Computed values

When a surface Ru atom (bonded to H, 6 Al and 4 Ru; level with the adsorbate-free surface's top heavy atom; one of 2 alike) beside intact adsorbed Ti(NMe2)4 on clean RuAl(110) (adsorbate coverage of 1.00 per nm²) is calculated with r2SCAN ΔSCF on r2SCAN+rVV10 geometries (remark: its lab check passed, but had no case like this), the core-level Ru 3d5/2 binding-energy shift (relative to the substrate's own line) is -0.14 eV, the initial-state part of the Ru 3d5/2 shift (relative to the substrate's own line) is -0.05 eV and the final-state (screening) part of the Ru 3d5/2 shift (relative to the substrate's own line) is -0.09 eV.